Simulation summary

Ho6WO12 in R-3 | r2SCAN meta-GGA | effective mass of electrons in the (001) plane 12 m0 | conduction-band effective mass along c 4.3 m0
BaCuSeF in P4/nmm | r2SCAN meta-GGA | effective mass of electrons in the (001) plane 0.32 m0 | conduction-band effective mass along c 1.4 m0
C5H4INO in Pna21 | r2SCAN+rVV10 | electron effective mass along b 8.8 m0 | conduction-band effective mass along c 13 m0 | conduction-band effective mass along a 13 m0
GeNaO₅Pa in C2/c, No. 15 | r2SCAN meta-GGA | conduction-band effective mass along c 25 m0
BrCsHI in Pm, No. 6 | r2SCAN+rVV10 | electron effective mass m_e* at 7° to [101] 0.32 m0 | electron effective mass along b 0.53 m0 | electron effective mass m_e* at 3° to [101̄] 1.0 m0
C₁₁H₁₁AgN₂O₃S in P1̄, No. 2 | r2SCAN+rVV10 | conduction-band effective mass along a 0.86 m0 | effective electron mass along b* 11 m0
OSb₂Te₂ in C2/m, No. 12 | r2SCAN+rVV10 | effective electron mass at 2° to the a direction 0.11 m0 | electron effective mass along b 0.89 m0 | electron effective mass at 2° from the normal to the ab plane 2.4 m0
Br₄CsPbRb in I4mm, No. 107 | r2SCAN+rVV10 | effective mass of electrons in the (001) plane 0.23 m0 | conduction-band effective mass along c 6.3 m0
Ba2Bi2Se5 in P-3m1 | r2SCAN+rVV10 | effective mass of electrons in the (001) plane 0.25 m0 | conduction-band effective mass along c 1.1 m0
AsSbSr₂Zn in Cmc2₁, No. 36 | r2SCAN+rVV10 | electron effective mass along b 0.15 m0 | conduction-band effective mass along c 0.17 m0 | conduction-band effective mass along a 0.18 m0
ordered Hf₀.₅Ti₀.₅CoSb in Pm, No. 6 | r2SCAN meta-GGA | electron effective mass at 4° from the normal to the ab plane 1.6 m0 | effective electron mass at 4° to the a direction 1.7 m0 | electron effective mass along b 1.7 m0
BaBr₅Cs₂Li in Cmc2₁, No. 36 | r2SCAN+rVV10 | conduction-band effective mass along a 0.51 m0 | conduction-band effective mass along c 0.78 m0 | electron effective mass along b 5.5 m0
O₆RbVW in P312, No. 149 | r2SCAN meta-GGA | effective mass of electrons in the (001) plane 0.93 m0
Na₂Np₂O₇Sr in I4/mmm, No. 139 | r2SCAN meta-GGA | effective mass of electrons in the (001) plane 5.2 m0
AuBaF₆ in P1̄, No. 2 | r2SCAN meta-GGA | electron effective mass m_e* at 7° to [110] 15 m0 | electron effective mass m_e* at 15° to [11̄1] 40 m0 | electron effective mass m_e* at 7° to [11̄1̄] 46 m0
Na₂CoP₂O₇ (sodium cobalt pyrophosphate) in P4₂/mnm, No. 136 | r2SCAN+U | effective mass of electrons in the (001) plane 18 m0
C₁₃H₁₈N₂O₂S in P1̄, No. 2 | r2SCAN+rVV10 | electron effective mass m_e* at 19° to [101] 2.5 m0 | electron effective mass m_e* at 19° to [101̄] 4.5 m0 | effective mass of electrons (13° from the normal to the a–c plane) 11 m0
F₆GaInMg in P312, No. 149 | r2SCAN meta-GGA | effective mass of electrons in the (001) plane 0.77 m0 | conduction-band effective mass along c 0.89 m0
C₂H₅N₄O₃PZn in C2/c, No. 15 | r2SCAN+rVV10 | m_e* (20° from a*) 3.2 m0 | electron effective mass along b 5.9 m0 | conduction-band effective mass at 20° from the c axis 36 m0
LiN₃Ti₂ in Immm, No. 71 | r2SCAN meta-GGA | conduction-band effective mass along a 0.24 m0 | conduction-band effective mass along c 0.52 m0 | electron effective mass along b 1.6 m0
Al₂Se₂SrTe₂ in Cccm, No. 66 | r2SCAN+rVV10 | electron effective mass along b 0.35 m0 | conduction-band effective mass along a 0.42 m0 | conduction-band effective mass along c 0.63 m0
AcBeGeH in P3m1, No. 156 | r2SCAN meta-GGA | effective mass of electrons in the (001) plane 0.90 m0 | conduction-band effective mass along c 0.52 m0
C₂H₃N₃O₄SZn in P1̄, No. 2 | r2SCAN+rVV10 | effective electron mass at 21° to the a direction 7.9 m0 | electron effective mass m_e* at 11° to [11̄0] 22 m0
scheelite-type PWO | r2SCAN meta-GGA | effective mass of electrons in the (001) plane 0.78 m0 | conduction-band effective mass along c 17 m0